Simulation summary

At the HSE06 hybrid DFT level, Ga at the Al position (GaAl) (site 2 of 3) in Al4Pd3PtLa2 (P-4m2) (1 in 16) shows a density of states within about 0.4 eV of the Fermi level of 0.600 states/eV per atom.

At the HSE03 level, ordered Mg0.5Hg0.5Se (010) (Cm) (4.3 Å film) shows an electron affinity of 3.71 eV.

According to TM, Cr2Ta2O11 (R-3m) (remark: doubtful) has a hole mass (harmonic mean over directions) of 2.151 m_e.

According to r2SCAN-L, a neutral Si-on-Ni antisite defect (SiNi) (site 2 of 5) in Ni5CoSi6 (Pmm2) (48-atom cell) has a density of states within about 0.4 eV of the Fermi level of 0.329 states/eV per atom.